Simulation summary

PBEsol predicts that HfO2: monoclinic HfO2 with 2 F and 1 N added, and 2 O removed, in charge state −1, structure 49d3ea has an energy relative to the starting structure of -0.52 eV.
r²SCAN predicts that Si: silicon with 2 Si removed, in charge state −1, structure 05fbbe has an energy relative to the starting structure of -1.68 eV.
PBEsol gives C: diamond with 1 S, 2 Si and 1 H added, and 3 C removed, in charge state −1, structure 8f3d5d an energy relative to the starting structure of 0.09 eV.
r²SCAN predicts that Ge: germanium with 2 C and 1 P added, and 4 Ge removed, in charge state +1, structure 8ca79b has an energy relative to the starting structure of -0.33 eV.
PBEsol gives Cu: the Cu(111) surface with 1 Cl, 2 O and 1 H added, structure 870d89 an energy relative to the starting structure of -0.54 eV.
PBEsol gives TiN: the TiN(001) surface with 2 Cl and 1 H added, and 1 Ti removed, structure 2eeb20 an energy relative to the starting structure of -0.79 eV.
PBEsol predicts that BN: monolayer hexagonal BN with 1 Al and 4 C added, and 1 B removed, structure bc7719 has an energy relative to the starting structure of -0.41 eV.
PBEsol gives SiC: 4H-SiC with 1 C, 1 N and 1 O added, and 2 Si removed, structure 5525fc an energy relative to the starting structure of -14.89 eV.
PBEsol gives Al2O3: α-Al2O3 with 1 C, 2 O and 2 H added, and 1 Al removed, in charge state −1, structure 4f4a2e an energy relative to the starting structure of -2.74 eV.
PBEsol predicts that ZrO2: monoclinic ZrO2 with 1 N and 3 H added, and 2 O removed, in charge state +2, structure dfdfb8 has an energy relative to the starting structure of -0.16 eV.
r²SCAN predicts that In2O3: In2O3 with 4 O added, in charge state −2, structure e9414b has an energy relative to the starting structure of -0.17 eV.
PBEsol gives SiO2: α-quartz with 2 C, 1 O and 2 H added, structure 761c0d an energy relative to the starting structure of -7.21 eV.
PBEsol gives Ru: the Ru(0001) surface with 3 N and 3 H added, and 1 Ru removed, structure 48d00b an energy relative to the starting structure of 0.87 eV.
PBEsol gives MoS2: monolayer MoS2 with 2 O and 1 H added, and 1 Mo removed, structure 72cdde an energy relative to the starting structure of -4.29 eV.
r²SCAN gives InSe: monolayer InSe with 2 O added and 1 Se removed, structure 8017f7 an energy relative to the starting structure of -1.62 eV.
PBEsol gives WS2: monolayer WS2 with 3 S removed, structure 6111a3 an energy relative to the starting structure of -0.44 eV.